Q: What does r²SCAN give for NiPdCu2 (P4/mmm)?
A: The mean Bader basin volume (Ni) is 11.3 Å³, the mean Bader basin volume (Pd) is 15.3 Å³ and the mean Bader basin volume (Cu) is 11.1 Å³.

Task: estimate the r²SCAN result for Tb5DyN6 (C2/m).
Answer: mean Bader basin volume (Tb) 14.5 Å³, mean Bader basin volume (Dy) 14.1 Å³ and mean Bader basin volume (N) 15.4 Å³

Task: estimate the r2SCAN+rVV10 result for BiBr3 (C2/m).
Answer: mean Bader basin volume (Bi) 21.8 Å³ and mean Bader basin volume (Br) 39.2 Å³

Q: What does r2SCAN+rVV10 give for Y3In3TiS8 (R-3m)?
A: The mean Bader basin volume (Y) is 14.3 Å³, the mean Bader basin volume (In) is 27.0 Å³, the mean Bader basin volume (Ti) is 9.4 Å³ and the mean Bader basin volume (S) is 29.4 Å³.

Task: estimate the r²SCAN result for Ti3IrCu2 (Cmmm).
Answer: mean Bader basin volume (Ti) 10.2 Å³, mean Bader basin volume (Ir) 22.9 Å³ and mean Bader basin volume (Cu) 16.6 Å³

Task: estimate the r²SCAN result for Sr2Pd4In3Bi (P-4m2).
Answer: mean Bader basin volume (Sr) 20.3 Å³, mean Bader basin volume (Pd) 25.4 Å³, mean Bader basin volume (In) 23.0 Å³ and mean Bader basin volume (Bi) 29.0 Å³

Task: estimate the r2SCAN+U+rVV10 result for LiVCl4 (P-1).
Answer: mean Bader basin volume (Li) 3.4 Å³, mean Bader basin volume (V) 9.3 Å³ and mean Bader basin volume (Cl) 28.1 Å³

Task: estimate the r²SCAN result for YAu2Ga2 (P4/nmm).
Answer: mean Bader basin volume (Y) 16.7 Å³, mean Bader basin volume (Au) 25.1 Å³ and mean Bader basin volume (Ga) 15.4 Å³

Task: estimate the r2SCAN+rVV10 result for Tl3La2PuTe6 (C2/m).
Answer: mean Bader basin volume (Tl) 32.8 Å³, mean Bader basin volume (La) 23.8 Å³, mean Bader basin volume (Pu) 23.7 Å³ and mean Bader basin volume (Te) 45.2 Å³

Task: estimate the r2SCAN+rVV10 result for ReTeSeCl4 (I-4).
Answer: mean Bader basin volume (Re) 14.0 Å³, mean Bader basin volume (Te) 24.7 Å³, mean Bader basin volume (Se) 24.4 Å³ and mean Bader basin volume (Cl) 31.1 Å³

Task: estimate the r²SCAN result for NbNiAs (Pnma).
Answer: mean Bader basin volume (Nb) 14.2 Å³, mean Bader basin volume (Ni) 11.6 Å³ and mean Bader basin volume (As) 16.6 Å³

Q: What does r²SCAN give for magnesium aluminate (Cm)?
A: The mean Bader basin volume (Mg) is 4.7 Å³, the mean Bader basin volume (Al) is 3.3 Å³ and the mean Bader basin volume (O) is 13.6 Å³.